DFT results

formula & symmetry & functional & G-modulus [GPa] & E-modulus [GPa] \\
\hline
Ag$_2$Hg$_4$Ni$_3$F$_{30}$ & P$\bar{3}$ & r2SCAN+rVV10 & 12 & 33 \\
Sc$_2$MoSi$_2$ & C2/m & r2SCAN & 69 & 172 \\
Sb$_7$Te & R3m & r2SCAN+D4 & 12 & 34 \\
Rb$_2$NaLiCa$_4$I$_{12}$ & P2$_1$/c & r2SCAN+rVV10 & 8 & 20 \\